Computed values

At the HISS+SOC level, an atomically thin sheet of tetragonal NbSiSe [P4/nmm, no. 129] (2L) shows a calculated energy gap of 0.00 eV.
According to r²SCAN+rVV10, lead incorporated on the indium sublattice (site 2 of 3) in monoclinic BiIn3Se6 [P2_1/m, no. 11] (1 in every 12 substituted) (remark: doubtful) has a net spin magnetisation per cell of 0.333 Bohr magnetons and a max. atomic spin moment m_s of 0.053 Bohr magnetons.
At the DFT-HSE06 level, chlorine incorporated on the tellurium sublattice in a sheet of Sc2PTe2 (dopant: Cl, 7.14%) shows a vacuum work function of 5.68 eV.
According to r²SCAN+SOC, hexagonal BaCuBi (11-20) [P-6m2, no. 187] (11.6 Å thick) has a specific surface energy of 0.64 J/m².
According to PBEsol+DMFT, indium incorporated on the iron sublattice in cubic FeCo2Ga [Fm-3m, no. 225] (1 in every 8 substituted) has a max. long-lived d moment (PM state) of 2.612 Bohr magnetons and a maximum equal-time d-shell moment of 2.810 Bohr magnetons.
According to rev-vdW-DF2, orthorhombic La2IrPt3Ga4 [C222, no. 21] has a DOS within ~0.4 eV of E_F of 0.565 states/eV per atom.
At the DFT-HSE06 level, tetragonal Ba2LaNbO6 [I4/m, no. 87] shows a calculated width of the largest electronic gap close to E_F of 4.595 eV and a calculated energy gap between occupied and unoccupied states of 4.595 eV.
According to DFT-r2SCAN, tetragonal V4AgS8 (001) [I-4m2, no. 119] (9.6 Å thick) (remark: doubtful: the reference from which the result counts may be unsound) has a specific surface energy of -0.12 J/m².
According to DFT (LDA), a neutral boron antisite on the iridium site in hexagonal HfIr3B4 [P6_3/m, no. 176] (32-atom simulation cell) has a DOS within ~0.4 eV of E_F of 0.238 states/eV per atom.
According to TPSS, Ir substituting for Si in reidite (ZrSiO4) [I41/a] (12.5% Ir) has a net spin magnetisation per cell of 1 Bohr magnetons and a max. atomic spin moment m_s of 0.610 Bohr magnetons.
According to rev-vdW-DF2+U, Ti3Sn [Pm-3m] has a DOS within ~0.4 eV of E_F of 1.484 states/eV per atom.
At the DFT-PBEsol level, platinum incorporated on the titanium sublattice in LiNbO3-type MgTiO3 (1 in every 8 substituted) shows a calculated width of the largest electronic gap close to E_F of 2.007 eV and a calculated energy gap between occupied and unoccupied states of 2.007 eV. Measurements on undoped MgTiO3 (R-3) find a band gap of 3.7 eV (298 K).
According to PET-OMat-S (machine-learned potential), tetragonal SrIr2Si2 [I4/mmm, no. 139] (remark: without LO-TO splitting) has a highest Γ-point phonon frequency of 387 cm^-1.
According to PET-MAD-S 1.6 (machine-learned potential), tetragonal Ti3InAl2 [P4/mmm, no. 123] has a ΔH_f of -0.38 eV/atom.
At the PET-OMat-S (machine-learned potential) level, hexagonal Sc8Te (10-10) [P-62m, no. 189] (14.5 Å thick) shows a specific surface energy of 1.19 J/m².
At the DFT-r2SCAN level, tetragonal CdZn2O3 (100) [I-4m2, no. 119] (8.3 Å thick) shows an electron affinity χ of 4.77 eV.